Calculated properties

Al3Ga2PAs4 [Imm2] / GFN1-xTB (tight binding) / lowest q = 0 optical phonon frequency ν_opt (minus sign if imaginary): 54.44 cm-1
BaPbW2O6 [Fm-3m] / r²SCAN (remark: doubtful: the cell and its end members may not have kept one structure) / enthalpy of mixing ΔH_mix from the Pm-3m end members BaWO3 and PbWO3: 1.112 meV per atom
Ti3S4Se2 [Cm] / optB88-vdW / DOS near EF (about ±0.2 eV): 0.215 states/eV per atom
PdPtSi2 [Pmn21] / LAK (remark: doubtful: it includes the strain energy of another functional's geometry) / formation energy per atom: -0.46 eV per atom
Pb2MgS3 [P-3m1] / PBEsol / ΘD (elastic): 262.6 K
K2ZnSiS4 [I-4] / PET-OMAD-S (machine-learned potential) / formation energy per atom: -1.03 eV per atom
TlNbO4 [P2/c] / HSE06+BSE / refractive index at λ = 589 nm from the Bethe–Salpeter equation: 2.564
BaSrCaTeO6 [Cm] / SevenNet-0 (machine-learned potential) / formation energy per atom: -2.41 eV per atom
TiNbSi4 [F222] / BEEF-vdW / formation energy per atom: -0.53 eV per atom
CsRb2MgCl5 [Immm] / PET-OMat-S (machine-learned potential) (remark: without LO-TO splitting) / highest-frequency Γ mode without LO–TO splitting: 248 cm-1
TaNb2C2 [Immm] / PET-MAD-S 1.6 (machine-learned potential) / formation energy per atom: -0.66 eV per atom
Al4Se4BrClI2 [P1], on the lattice of Al4Te4BrClI2 / r2SCAN+D3(BJ)-ATM / theoretical minimum direct band gap: 2.287 eV